Simulation summary

PBE0-D3(BJ)/SMD//B3LYP-D4 with 12 explicit outer waters predicts that the aqueous half-reaction [MoO2F4]²⁻ + e⁻ ⇌ [MoO2F4]³⁻ (remark: the method's mean absolute error on like measurements is 0.19 V) has an E°_red (vs. SHE) of -0.42 V. scalar-relativistic r²SCAN gives the cesium–rhenium neutral-atom pair in isolation (CM-frame energies, classical scattering off the repulsive wall of the lowest electronic state found) (remark: not checked against measurements) a momentum-transport cross section for collisions at 100 eV of 5.83 Å², a momentum-transport cross section for collisions at 300 eV of 3.81 Å², a momentum-transport cross section for collisions at 1000 eV of 2.19 Å² and a momentum-transport cross section for collisions at 3000 eV of 1.23 Å². B2GP-PLYP-D3(BJ)//ωB97X-D3(BJ) gives the gas-phase ion-pair formation e⁻ + Ru(allyl)2(cod) → Ru(allyl)(cod)⁺ + allyl⁻ + e⁻ (cod: 1,5-cyclooctadiene) (remark: not checked against measurements) a 0 K thermochemical limit for the reaction of 8.51 eV. DFT-r2SCAN predicts that a Ga atom (bonded to 4 O; 3.00 Å from the defect) at an O vacancy holding one H (charge -1; as H on metal; the missing O was bonded to 3 In and 1 Ga; nearest metals In at 1.8 Å, In at 2.4 Å, Ga at 2.6 Å, In at 3.5 Å and In at 3.6 Å) in In-Ga-Zn oxide (amorphous, 2:1:1 metal atomic ratio) (remark: not checked against measurements; a learned potential made the glass; it may ionize in a larger cell; metals trap two of the electrons, and in HSE06 such forms are almost never as stable as charge +1; includes a lasting rearrangement of the glass; without the cell's charged background, about 0.2 eV higher per unit of positive charge; with the core hole its sign may differ) has a Ga 1s binding energy shift without final-state effects, relative to the Ga average in the defect-free film of 0.34 eV and an initial-state contribution to the Ga 1s binding energy shift, referenced to the same atom with no defect present of 0.10 eV. r²SCAN+rVV10 predicts that a C atom (bonded to O and Mo, and to Ni and Al of the surface; one of 2 alike) of intact adsorbed Mo(CO)6 on clean (110)-oriented NiAl surface (areal coverage of 1.08 per square nanometer) (remark: at best metastable, as a reacted form is lower) has a length of the C–O bond of 1.24 Å, a length of the C–Mo bond of 2.22 Å, a C–Ni bond length to the surface of 1.81 Å, a C–Al bond length to the surface of 2.31 Å and a height z (z = 0 at the top heavy atom of the adsorbate-free surface) of 1.6 Å. optB88-vdW//rev-vdW-DF2 predicts that the reaction CH3NCH* → CH3NC* + H* on Si-terminated MnP-type RhSi(011) (axes b < a < c) (remark: the same calculation in rev-vdW-DF2 missed its lab check) has a transition-state energy relative to the adsorbed reactant of 1.21 eV. r²SCAN+rVV10//rev-vdW-DF2 gives the surface reaction Ta(NH₂)F(a) → Ta(NH)F(a) + H(a) on the N termination of ε-TaN(10-11) (remark: the same calculation in rev-vdW-DF2 missed its lab check) a transition-state energy relative to the adsorbed reactant of 0.88 eV. r²SCAN ΔSCF on r²SCAN+rVV10 geometries gives a C atom (bonded to 2 H and 2 C; one of 2 alike) of intact adsorbed BuNH2 on amorphous Al2O3 with 7.2 OH per nm² (coverage 0.90 per nm²) (remark: one small patch, and a learned potential made the glass; the surface is metastable, as it has a lower form) a C 1s core-electron binding energy (CEBE) from the adsorbate-free substrate's vacuum level on a scale anchored to one measured line of 290.37 eV.